Simulation summary

We ran r2SCAN meta-GGA on Li2 Se4 Sn1 Th1 (P2/m, monoclinic) and found that its lattice parameter along the a axis is 6.869 angstrom, its lattice parameter b is 4.222 angstrom, its c-axis lattice parameter is 7.362 angstrom, its ρ is 5.633 g/cm3, its nearest-neighbor distance averaged over all atoms is 2.887 angstrom and its lattice angle β of the conventional cell is 110.0 deg.

When Co5 Cu1 (P-62m, hexagonal) is calculated with r2SCAN meta-GGA, the lattice parameter along the a axis is 4.297 angstrom, the c-axis lattice parameter is 4.044 angstrom, the ρ is 9.201 g/cm3 and the nearest-neighbor distance averaged over all atoms is 2.474 angstrom.

We ran r2SCAN meta-GGA on N2 Ti1 Zr1 (Pmma, orthorhombic) and found that its lattice parameter along the a axis is 5.333 angstrom, its lattice parameter b is 3.072 angstrom, its c-axis lattice parameter is 5.318 angstrom, its ρ is 6.371 g/cm3 and its nearest-neighbor distance averaged over all atoms is 2.213 angstrom.

When Cu4 S3 Se3 Zr2 (Cm, monoclinic) is calculated with DFT (PBEsol), the lattice parameter along the a axis is 18.85 angstrom, the lattice parameter b is 3.755 angstrom, the c-axis lattice parameter is 6.610 angstrom, the ρ is 5.515 g/cm3, the nearest-neighbor distance averaged over all atoms is 2.333 angstrom and the lattice angle β of the conventional cell is 97.89 deg.

When scheelite zirconium orthogermanate is calculated with DFT (PBEsol), the lattice parameter along the a axis is 4.869 angstrom, the c-axis lattice parameter is 10.54 angstrom, the ρ is 6.061 g/cm3, the nearest-neighbor distance averaged over all atoms is 1.840 angstrom and the mean nearest-neighbour (NN) distance of zirconium for a coordination number of 8 is 2.198 angstrom. Experiment gives it a = 4.871, c = 10.57 Å (scheelite).

When I8BrCl3 (P1) (-2.25% biaxial strain in the (100) plane) is calculated with r²SCAN+D3(BJ), the lattice parameter along the a axis is 7.342 angstrom, the lattice parameter b is 7.138 angstrom, the c-axis lattice parameter is 9.372 angstrom, the ρ is 4.223 g/cm3, the nearest-neighbor distance averaged over all atoms is 2.661 angstrom and the shortest I–neighbor distance in the first coordination shell is 2.405 angstrom.

When fluorite calcium difluoride is calculated with r2SCAN meta-GGA, the lattice parameter along the a axis is 5.439 angstrom, the ρ is 3.223 g/cm3, the nearest-neighbor distance averaged over all atoms is 2.355 angstrom and the shortest distance between calcium and a neighbouring atom is 2.355 angstrom. In the lab, CaF2 (Fm-3m) shows a = 5.463 Å (fluorite type) and a density of 3.181 g/cm³ (fluorite, 293 K, X-ray density).

We ran r2SCAN meta-GGA on magnesite (magnesium carbonate) (R-3c, rhombohedral) (under uniaxial strain of -4.5% in the [1-100] direction) and found that its lattice parameter along the a axis is 4.494 angstrom, its c-axis lattice parameter is 15.11 angstrom, its ρ is 3.093 g/cm3, its nearest-neighbor distance averaged over all atoms is 1.439 angstrom, its shortest Mg–neighbor distance in the first coordination shell is 2.051 angstrom and its maximum first-shell Mg–neighbour separation r_max is 2.110 angstrom. As measured, unstrained MgCO3 (R-3c) has a density of 3.01 g/cm³. As measured, unstrained MgCO3 (magnesite, R-3c) has a = 4.633, c = 15.013 Å (single crystal, X-ray diffraction).